We ran r²SCAN on Zr6RuN [P-1, No. 2] and found that its number of 4d electrons per zirconium atom in filled states is 2.9, its mean energy of the filled zirconium 4d states measured from the Fermi level is -1.78 eV, its number of 4d electrons per ruthenium atom in filled states is 7.4, its mean energy of the filled ruthenium 4d states measured from the Fermi level is -2.53 eV, its number of 2p electrons per nitrogen atom in filled states is 4.1 and its mean energy of the filled nitrogen 2p states measured from the Fermi level is -4.87 eV.

We ran r²SCAN on Ni6Zn2CN [P4/mmm, No. 123] and found that its number of 2p electrons per nitrogen atom in filled states is 4.4 and its mean energy of the filled nitrogen 2p states measured from the Fermi level is -6.79 eV.

We ran r2SCAN+rVV10 on Ba2GeN [Pnma] and found that its number of 2p electrons per nitrogen atom in filled states is 4.4 and its mean energy of the filled nitrogen 2p states measured from the Fermi level is -2.51 eV.

When Sc4IrZn2Ga [R-3m, No. 166] is calculated with r²SCAN, the number of 3d electrons per scandium atom in filled states is 2.0, the mean energy of the filled scandium 3d states measured from the Fermi level is -2.04 eV, the number of 5d electrons per iridium atom in filled states is 8.1, the mean energy of the filled iridium 5d states measured from the Fermi level is -2.95 eV, the number of 3d electrons per zinc atom in filled states is 9.9 and the mean energy of the filled zinc 3d states measured from the Fermi level is -7.45 eV.

When BaCoAl4Si2 [P4/mmm, No. 123] is calculated with r²SCAN, the number of 5p electrons per barium atom in filled states is 5.9, the mean energy of the filled barium 5p states measured from the Fermi level is -13.21 eV, the number of 3d electrons per cobalt atom in filled states is 8.1, the mean energy of the filled cobalt 3d states measured from the Fermi level is -1.46 eV, the number of 3p electrons per aluminum atom in filled states is 2.1 and the mean energy of the filled aluminum 3p states measured from the Fermi level is -3.72 eV.

When La6PdAg5 [Cmmm, No. 65] is calculated with r²SCAN, the number of 5d electrons per lanthanum atom in filled states is 2.2, the mean energy of the filled lanthanum 5d states measured from the Fermi level is -1.77 eV, the number of 4f electrons per lanthanum atom in filled states is 0.2, the mean energy of the filled lanthanum 4f states measured from the Fermi level is -1.58 eV, the number of 4d electrons per palladium atom in filled states is 9.2 and the mean energy of the filled palladium 4d states measured from the Fermi level is -3.22 eV.

When LaErTe3 [Cmcm, No. 63] is calculated with r2SCAN+rVV10, the number of 5p electrons per tellurium atom in filled states is 4.5 and the occupied Te 5p band center relative to the valence band maximum is -2.43 eV.

We ran r2SCAN+rVV10 on TlBeMnTe3 [Cmcm, No. 63] and found that its number of 6s electrons per thallium atom in filled states is 1.9, its mean energy of the filled thallium 6s states measured from the Fermi level is -5.06 eV, its number of 6p electrons per thallium atom in filled states is 1.1, its number of 3d electrons per manganese atom in filled states is 5.4, its mean energy of the filled manganese 3d states measured from the Fermi level is -3.46 eV and its number of 5s electrons per tellurium atom in filled states is 1.7.

We ran r²SCAN on BaAg2AuZn [Imm2, No. 44] and found that its number of 5p electrons per barium atom in filled states is 6.0, its mean energy of the filled barium 5p states measured from the Fermi level is -13.95 eV, its number of 4d electrons per silver atom in filled states is 9.9, its mean energy of the filled silver 4d states measured from the Fermi level is -4.91 eV, its number of 5d electrons per gold atom in filled states is 9.8 and its mean energy of the filled gold 5d states measured from the Fermi level is -4.61 eV.

When NH4VP2O7 [P2_1/c, No. 14] is calculated with r2SCAN+U, the number of 2p electrons per nitrogen atom in filled states is 4.2, the occupied N 2p band center relative to the valence band maximum is -8.54 eV, the number of 1s electrons per hydrogen atom in filled states is 0.5, the occupied H 1s band center relative to the valence band maximum is -8.65 eV, the number of 3d electrons per vanadium atom in filled states is 3.0 and the occupied V 3d band center relative to the valence band maximum is -2.25 eV.

We ran r²SCAN on Y3Pt2Ge3 [Cmcm, No. 63] and found that its number of 4d electrons per yttrium atom in filled states is 2.0, its mean energy of the filled yttrium 4d states measured from the Fermi level is -2.76 eV, its number of 5d electrons per platinum atom in filled states is 8.9, its mean energy of the filled platinum 5d states measured from the Fermi level is -3.86 eV, its number of 4s electrons per germanium atom in filled states is 1.4 and its mean energy of the filled germanium 4s states measured from the Fermi level is -9.07 eV.

We ran r²SCAN on calcium dioxide [C2/c, No. 15] and found that its number of 2p electrons per oxygen atom in filled states is 4.7 and its occupied O 2p band center relative to the valence band maximum is -3.20 eV.